* tetragonal In6Y(101) surface (space group P4/nbm, #125), 7.7 Å thin film: r2SCAN surface energy 0.53 J/m²
* Ti3TaRu2 (space group P4/mmm), (110) surface, 8.6 Å film: r2SCAN surface energy 2.50 J/m²
* tetragonal Pt5ScZn4(110) surface (space group P4/mmm, #123), 6.1 Å thin film: r2SCAN+SOC (remark: doubtful: it includes the strain energy of another functional's geometry) surface energy 1.62 J/m²
* tetragonal Fe4Ni3Pd2Pt(110) surface (space group P4mm, #99), 7.4 Å thin film: r2SCAN surface energy 2.05 J/m²
* HfCrN (space group P4/nmm), (100) surface, 6.2 Å film: r2SCAN (remark: doubtful) surface energy 2.56 J/m²
* rhombohedral zinc selenide (ZnSe) (space group R3m, #160), (11-20) slab, 6.0 Å thin film: r2SCAN+D4+SOC (remark: doubtful: it includes the strain energy of another functional's geometry) surface energy 0.52 J/m²; vs lab value: ZnSe (F-43m): surface energy = 0.6 J/m² ((110) face, fracture energy, fracture experiments)
* monoclinic AgInMgSe3(010) surface (space group Cm, #8), 8.5 Å thin film: optB88-vdW (remark: doubtful: it includes the strain energy of another functional's geometry) surface energy 0.46 J/m²
* monoclinic As2Ni3Sb2(010) surface (space group P2_1/c, #14), 6.4 Å thin film: PET-OMat-S (machine-learned potential) surface energy 0.77 J/m²